## intermetallic TiPd2 [I4/mmm]
PBEsol results
remark: without LO-TO splitting
maximum zone-center phonon frequency (no LO-TO splitting): 214 cm^-1

## ordered Fe2As0.5P0.5 [Imma]
PBEsol+SOC results
remark: not the ground state
density of states within about 0.4 eV of the Fermi energy: 0.932 states/eV per atom
maximum atom-resolved spin moment: 2.542 Bohr magnetons
maximum absolute local orbital moment: 0.073 Bohr magnetons

## Ga2AlB2As5 [Cm]
LDA results
V/N: 18 Å3/atom

## HfZr2O6 [Cm]
PBEsol results
remark: without LO-TO splitting
maximum zone-center phonon frequency (no LO-TO splitting): 760 cm^-1

## TaNbPd2 [P4/mmm]
r2SCAN results
bulk resistivity × MFP, c direction: 7.162 10⁻¹⁶ Ω m²

## ordered MgSe0.625S0.375 [I4/mmm]
PBEsol+D3(BJ) results
remark: doubtful: it includes the strain energy of another functional's geometry
MgS–MgSe mixing energy (Fm-3m endmembers as reference): 17.77 meV per atom

## La3SbTe2 [Immm]
OFR2 results
density of states within about 0.2 eV of the Fermi energy: 0.584 states/eV per atom

## titanium sulfide (TiS2) [R3m]
HSE12 results
computed direct gap E_g,dir: 2.041 eV

## intermetallic NiLuZn [P-62m]
SevenNet-l3i5 (machine-learned potential) results
ΔE_f: -0.4 eV per atom

## 27R-CSi, uniaxially strained by -2% along [0001]
r2SCAN results
avg. transverse strain ε_T: 0.179 %

## AlN [P42/mnm]
HSE06+BSE results
n(589 nm) with excitonic effects: 2.145
experiment: AlN (P63mc): refractive index = 2.15 (at 413.3 nm)

## manganese nitride (Mn6N) [P-31m], +0.8% isotropic strain within the (0001) plane
HSE06 results
remark: without LO-TO splitting
maximum zone-center phonon frequency (no LO-TO splitting): 653 cm^-1

## Ti3Ru2Ga [P4/mmm], on the lattice of Ti3Fe2Ga
MACE-MPA-0 (machine-learned potential) results
remark: without LO-TO splitting
maximum zone-center phonon frequency (no LO-TO splitting): 325 cm^-1

## CdSe4Sn4Te [Imm2], at the lattice parameters of CdZn4Se4Te
PBEsol results
lowest q = 0 optical phonon frequency ν_opt (minus sign if imaginary): -117.4 cm^-1

## intermetallic CoMn3Ni4 [P4/mmm]
BLYP results
remark: not the ground state
magnetic moment: 1.0 μB/atom

## Be2Zn2STe3 [Pmm2]
PET-MAD-S 1.6 (machine-learned potential) results
lowest q = 0 optical phonon frequency ν_opt (minus sign if imaginary): 54.80 cm^-1
direction-averaged lattice contribution to the thermal conductivity at 300 K: 12.95 W/m·K
average κ_L at 300 K (isotopically pure): 13.76 W/m·K